When tetragonal MgTaPt6 (P4/mmm, #123) is calculated with HSE06, the bulk modulus is 238 GPa.
We ran PBEsol on LaMoN3 (P21/m) and found that its volume is 16.5 Å³ per atom.
We ran OFR2 on monoclinic Al3S4 (C2/m, #12) and found that its density of states within about 0.2 eV of the Fermi level is 0.165 states/eV per atom.
When orthorhombic Sc4SbS3 (Pmm2, #25) is calculated with LDA, the density of states within about 0.2 eV of the Fermi level is 0.534 states/eV per atom.
We ran LAK on 1T-PtSe2 (P-3m1) (+3.38% shear strain between [1-100] and [11-20]) and found that its density of states within about 0.2 eV of the Fermi level is 0.101 states/eV per atom.
When hexagonal KSnAs (P63mc, #186) (with the lattice vectors of KSnSb) is calculated with LDA (remark: doubtful: the gap is so narrow that the bands may be inverted), the mean electron mass is 0.18 electron masses.
When cubic WMg6 (Fm-3m, #225) is calculated with OFR2, the energy of formation is 0.35 eV per atom.
We ran r2SCAN on orthorhombic Co3Pd5 (Pmm2, #25) and found that its density is 10.81 g/cm³, its mean distance to the nearest neighbour is 2.561 Å, its lattice constant a is 2.709 Å, its lattice constant b is 4.349 Å, its lattice constant c is 9.243 Å and its mean distance from the Pd site to its 12 nearest neighbours is 2.721 Å.
We ran HSE06 on tetragonal La2Li3AlPb4 (P-4m2, #115) and found that its density of states within about 0.2 eV of the Fermi level is 0.096 states/eV per atom.
When triclinic C2H7N3O2 (P-1, #2) is calculated with SevenNet-l3i5+D3(BJ) (machine-learned potential), the energy of formation is -0.27 eV per atom.
We ran r2SCAN on HfZr2TiO8 (I4/mmm) and found that its median energy of the optical transitions is 7.713 eV.
When Pb4Sn3Te7 (R3m) (-1.2% biaxial strain in the (0001) plane) is calculated with r2SCAN, the volume is 33.4 Å³ per atom.
When trigonal ScGaAl2O6 (P-3m1, #164) is calculated with r2SCAN, the lattice constant a is 3.140 Å, the lattice constant c is 11.66 Å, the density is 4.413 g/cm³, the mean distance to the nearest neighbour is 1.901 Å, the shortest distance from O to its first shell of neighbours is 1.813 Å and the longest distance from O to its first shell of neighbours is 2.101 Å.
We ran r2SCAN on PdAuAgSn2 (P3m1) and found that its volume is 20.7 Å³ per atom.
We ran PBEsol on ZnGaNO (Pca21) (+3% uniaxial strain along [100]) and found that its volume is 11.8 Å³ per atom.
We ran r2SCAN on rhombohedral Sc3C (R-3c, #167) and found that its volume is 19.3 Å³ per atom.